Computed values

Experiment gives unstrained Cu3N (Pm-3m) a band gap of 1.75 eV. We ran PBEsol on cubic cuprous nitride (+2.25% equibiaxial strain in (001)) (remark: doubtful: the gap is so narrow that the bands may be crossed or inverted) and found that its computed band-gap energy is 0.11 eV.
We ran HISS on In4AlN2Sb3 (R3m) and found that its computed band-gap energy is 0.00 eV.